| Crystal | Symmetry | Functional | Absorption of a small sphere in water (400 to 700 nm) [μm²/μm³] | Absorption of a small sphere in water (700 to 1350 nm) [μm²/μm³] |
|---|---|---|---|---|
| LaPt2GaAl | I-4m2 | r2SCAN | 24 | 4.8 |
| Ca1 Sn9 Sr2 | P4/mmm | r2SCAN | 8.9 | 1.8 |
| Cu1 Hf3 Pd2 Zn3 | P-62m | r2SCAN | 15 | 4.9 |
| As2 Ba1 Zn1 | Cmcm | r2SCAN+rVV10 | 12 | 11 |
| Au1 Cu2 Ga1 | I-4m2 | r2SCAN | 22 | 2.3 |
| N3 Sc10 Sn4 | I4/mmm | r2SCAN | 16 | 6.4 |
| Ca2Zn3Ge | Fmmm | r2SCAN | 22 | 5.2 |
| SnBiSb2 | P4/mmm | r2SCAN+rVV10 | 3.9 | 1.2 |
| Pt3Cu5 | C2/m | r2SCAN | 18 | 4.6 |
| C2 Nb2 Ti1 | C2/c | r2SCAN | 15 | 5.0 |
| Ag1 Pt3 Sr4 | Pmm2 | r2SCAN | 18 | 6.7 |
| WMn2B4 | Immm | r2SCAN | 14 | 4.9 |
| Ir2 Sn3 | C2/c | r2SCAN | 11 | 4.3 |
| Bi1 Ga1 La4 N1 | Cmcm | r2SCAN+rVV10 | 18 | 7.1 |
| Ga5 Ni2 Sc5 | C2/m | r2SCAN | 14 | 5.5 |
| Cu1 Pa1 Pd6 | P4/mmm | r2SCAN | 10 | 4.3 |